Computed values

Calculations on the (110) surface of LiFeIr2 (Fm-3m) (slab: large) with r2SCAN yield an adsorption energy of N by r2SCAN of -1.28 eV, an adsorption energy of O by r2SCAN of -0.37 eV and an adsorption energy of N less that of O by r2SCAN of -0.90 eV.